First-principles data

r2SCAN+rVV10 run on a-SiO₂ (4.1 OH/nm²), reaction MoOF4 → MoOF3* + F* at a full inhibitor layer of (dimethylamino)trimethylsilane (bound by SiMe3(NMe2) + H* → SiC3H9* + C2H7N; 2.8 per nm²), simulation cell cross-section 1.45 nm² (remark: an unconfirmed saddle; one patch of a glass that a learned potential made; the slab has a lower form) finished: QTAIM charge of the reacting Si atom at the transition state = 3.34 e, QTAIM charge of the reacting O atom at the transition state = -1.37 e, QTAIM charge of the reacting Mo atom at the transition state = 3.01 e, QTAIM charge of the reacting F atom at the transition state = -0.71 e